Computed values

When GaAlSc6O (P4_2/mmc, #131) is calculated with HSE03+SOC (remark: doubtful: it includes the strain energy of another functional's geometry), the relative energy E_rel (reference: F-43m ordering) is 0.181 meV per atom. We ran rMS-RPBEl on ErPtSb (P42/mmc) (remark: doubtful: it includes the strain energy of another functional's geometry) and found that its relative energy E_rel (reference: F-43m ordering) is 347.6 meV per atom. We ran rMS-RPBEl on SnNiRe (P-43m, #215) (remark: doubtful: it includes the strain energy of another functional's geometry) and found that its relative energy E_rel (reference: F-43m ordering) is -68.89 meV per atom. When RhLuNaSb (P-42m, #111) is calculated with r2SCAN, the relative energy E_rel (reference: F-43m ordering) is 150.3 meV per atom. We ran mBEEF on LiScPdGe (P4222) (remark: doubtful: it includes the strain energy of another functional's geometry) and found that its relative energy E_rel (reference: F-43m ordering) is 309.9 meV per atom. When InRhFeHf (P-42m, #111) is calculated with HSE06 (remark: doubtful: it includes the strain energy of another functional's geometry), the relative energy E_rel (reference: F-43m ordering) is 19.15 meV per atom. We ran HSE06 on HgBaKSb (P-43m, #215) (remark: doubtful: it includes the strain energy of another functional's geometry) and found that its relative energy E_rel (reference: F-43m ordering) is 5.173 meV per atom. When MnRhCoAl (P-43m) is calculated with TM (remark: doubtful: it includes the strain energy of another functional's geometry), the relative energy E_rel (reference: F-43m ordering) is 45.06 meV per atom. When ZnCuScMg (P4_2/mmc, #131) is calculated with r2SCAN (remark: doubtful), the relative energy E_rel (reference: F-43m ordering) is 76.82 meV per atom. When BiSnAg (P4/nmm, #129) is calculated with HSE12+SOC (remark: doubtful: it includes the strain energy of another functional's geometry), the relative energy E_rel (reference: F-43m ordering) is 2.871 meV per atom. We ran RPA@r2SCAN on IrTaGe (P4/nmm, #129) and found that its relative energy E_rel (reference: F-43m ordering) is 359.5 meV per atom. We ran r2SCAN on AlIrTiCa (P4/nmm, #129) and found that its relative energy E_rel (reference: F-43m ordering) is 98.71 meV per atom. We ran LDA on HgSrBaGe (P-43m, #215) (remark: doubtful: it includes the strain energy of another functional's geometry) and found that its relative energy E_rel (reference: F-43m ordering) is 56.11 meV per atom. When RhRuZrMg (P-43m, #215) is calculated with rev-vdW-DF2 (remark: doubtful: it includes the strain energy of another functional's geometry), the relative energy E_rel (reference: F-43m ordering) is 3.662 meV per atom. When MgMnCoPt (P42/mmc) is calculated with r2SCAN (remark: doubtful), the relative energy E_rel (reference: F-43m ordering) is 21.33 meV per atom. We ran HISS on AlNiCoTi (P4/nmm, #129) (remark: doubtful: it includes the strain energy of another functional's geometry) and found that its relative energy E_rel (reference: F-43m ordering) is 442.8 meV per atom. When CsRbSnI6 (P4/nmm) is calculated with AM05 (remark: doubtful: it includes the strain energy of another functional's geometry), the relative energy E_rel (reference: F-43m ordering) is -0.500 meV per atom. We ran HSE06 on PtRhScMg (P4_2/mmc, #131) (remark: doubtful: it includes the strain energy of another functional's geometry) and found that its relative energy E_rel (reference: F-43m ordering) is -13.27 meV per atom. When MoWNbTa (P4/nmm, #129) is calculated with HSE06 (remark: doubtful: it includes the strain energy of another functional's geometry), the relative energy E_rel (reference: F-43m ordering) is -4.692 meV per atom. We ran MS0 on SnFeRuZr (P-43m, #215) (remark: doubtful: it includes the strain energy of another functional's geometry) and found that its relative energy E_rel (reference: F-43m ordering) is 1.318 meV per atom. We ran PET-OMat-S (machine-learned potential) on MnMoAs (P4/nmm, #129) and found that its relative energy E_rel (reference: F-43m ordering) is 248.3 meV per atom. We ran PBEsol on NbHfSrNaO6 (P4_2/mmc, #131) and found that its relative energy E_rel (reference: F-43m ordering) is 5.813 meV per atom. When ZrNH (P4_2/mmc, #131) is calculated with RPA@r2SCAN, the relative energy E_rel (reference: F-43m ordering) is 278.9 meV per atom. When ZnMgC (P4_2/mmc, #131) is calculated with RPA@r2SCAN, the relative energy E_rel (reference: F-43m ordering) is 75.09 meV per atom. We ran r2SCAN-L on InRhRuHf (P4_2/mmc, #131) (remark: doubtful: it includes the strain energy of another functional's geometry) and found that its relative energy E_rel (reference: F-43m ordering) is -2.986 meV per atom. When BaSrZrTaO6 (P4/nmm) is calculated with GAM (remark: doubtful: it includes the strain energy of another functional's geometry), the relative energy E_rel (reference: F-43m ordering) is -3.706 meV per atom. When AlCoNbLi (P-43m, #215) is calculated with r2SCAN (remark: doubtful: a missing or small moment may come from starting with too little spin, or none), the relative energy E_rel (reference: F-43m ordering) is 197.1 meV per atom. When IrRhZnAl (P-43m) is calculated with HSE06 (remark: doubtful: it includes the strain energy of another functional's geometry), the relative energy E_rel (reference: F-43m ordering) is -6.906 meV per atom. We ran HSE12s on ZnPtHfMg (P4_2/mmc, #131) (remark: doubtful: it includes the strain energy of another functional's geometry) and found that its relative energy E_rel (reference: F-43m ordering) is 35.80 meV per atom. We ran AM05 on Co6BSnPb (P4/nmm, #129) (remark: doubtful: it includes the strain energy of another functional's geometry) and found that its relative energy E_rel (reference: F-43m ordering) is -4.231 meV per atom. When NaCaIrH6 (P42/mmc) is calculated with HSE06, the relative energy E_rel (reference: F-43m ordering) is 6.114 meV per atom. When HgRbCsTe (P4/nmm, #129) is calculated with r2SCAN, the relative energy E_rel (reference: F-43m ordering) is -11.08 meV per atom.